crystal & system & method & remark & ZPE correction to the forward barrier (H) [eV] & ΔE_ZPE‡ (forward, D) [eV] & ΔZPE‡_rev (H) [eV] & ΔZPE of the reverse barrier with deuterium [eV] & reaction-energy shift from zero-point motion for ¹H [eV] & ΔE_ZPE (reaction, D) [eV] \\
\hline
O vacancy near the interface of HfO2/SiO2 on Si(001) & 0.7 Å into the amorphous SiO2 from interface 1, the upper (001) face of Si against SiO2, total charge 0, reaction: Si-Si + HF → Si-F + H-Si & r2SCAN & one path at one site in one model; an end point may not be fully relaxed; the reactants have a lower arrangement; only H's modes are counted; not checked against measurements & -0.159 & -0.113 & -0.114 & -0.080 & -0.046 & -0.032 \\
a Si dangling bond (backed by three Si) near the interface of Al2O3 on Si(001) & 0.9 Å into the Si from interface 1, the upper (001) face of Si against Al2O3, total charge 0, reaction: Si-H + H′2 → Si-H′ + HH′ & r2SCAN & one path at one site in one model; more than one step, with one saddle converged; only H's modes are counted; the same calculation in HSE06 missed its lab check & -0.061 & -0.043 & -0.060 & -0.043 & 0.000 & 0.000 \\